Ag2AuGaF6 (C2/m) by r2SCAN => hydrostatic pressure coefficient of the energy gap -41.0 meV/GPa, calculated V(dE_g/dV) 2.08 eV, calculated dE_g^dir/d ln V 1.37 eV, bulk modulus −V(∂P/∂V) 50.8 GPa
Y(HCO2)3 (yttrium triformate) (R3m) by r2SCAN => hydrostatic pressure coefficient of the energy gap -19.1 meV/GPa, calculated V(dE_g/dV) 1.74 eV, calculated dE_g^dir/d ln V 1.74 eV, bulk modulus −V(∂P/∂V) 90.9 GPa
Sr2SbCl (I4_1/amd) by r2SCAN+rVV10 => hydrostatic pressure coefficient of the energy gap -146 meV/GPa, calculated V(dE_g/dV) 4.27 eV, calculated dE_g^dir/d ln V 4.19 eV, bulk modulus −V(∂P/∂V) 29.2 GPa
V2WBr12 (C2/m) by r2SCAN+U+rVV10 => hydrostatic pressure coefficient of the energy gap -76.1 meV/GPa, calculated V(dE_g/dV) 1.28 eV, calculated dE_g^dir/d ln V 1.38 eV, d ln M/d ln V 0.05, bulk modulus −V(∂P/∂V) 16.8 GPa
AgAuAl2O4 (P-6m2) by r2SCAN => hydrostatic pressure coefficient of the energy gap 10.2 meV/GPa, calculated V(dE_g/dV) -1.86 eV, calculated dE_g^dir/d ln V 2.32 eV, bulk modulus −V(∂P/∂V) 181 GPa
K3AlTe3 (P21/c) by r2SCAN+rVV10 => hydrostatic pressure coefficient of the energy gap 0.5 meV/GPa, calculated V(dE_g/dV) -0.01 eV, calculated dE_g^dir/d ln V -0.04 eV, bulk modulus −V(∂P/∂V) 14.7 GPa
CuCrP2S6 (P21/c) by r2SCAN+rVV10 => hydrostatic pressure coefficient of the energy gap 34.0 meV/GPa, calculated V(dE_g/dV) -1.01 eV, calculated dE_g^dir/d ln V -0.88 eV, d ln M/d ln V 0.17, bulk modulus −V(∂P/∂V) 29.8 GPa
HgZnTe2 (Pna21) by r2SCAN+rVV10 => hydrostatic pressure coefficient of the energy gap 75.8 meV/GPa, calculated V(dE_g/dV) -3.59 eV, calculated dE_g^dir/d ln V -3.59 eV, bulk modulus −V(∂P/∂V) 47.4 GPa
Ba3Y2MoO9 (P-3m1) by r2SCAN => hydrostatic pressure coefficient of the energy gap -1.3 meV/GPa, calculated V(dE_g/dV) 0.17 eV, calculated dE_g^dir/d ln V 0.30 eV, bulk modulus −V(∂P/∂V) 130 GPa
Li8NbO6 (P-1) by r2SCAN => hydrostatic pressure coefficient of the energy gap -12.5 meV/GPa, calculated V(dE_g/dV) 1.30 eV, calculated dE_g^dir/d ln V 0.88 eV, d ln M/d ln V 0.22, bulk modulus −V(∂P/∂V) 105 GPa
C12H22BN (P21) by r2SCAN+rVV10 => hydrostatic pressure coefficient of the energy gap 252 meV/GPa, calculated V(dE_g/dV) -2.87 eV, calculated dE_g^dir/d ln V -2.73 eV, bulk modulus −V(∂P/∂V) 11.4 GPa
ThTe2I2 (C2/m) by r2SCAN+rVV10 => hydrostatic pressure coefficient of the energy gap -243 meV/GPa, calculated V(dE_g/dV) 3.72 eV, calculated dE_g^dir/d ln V 3.35 eV, bulk modulus −V(∂P/∂V) 15.3 GPa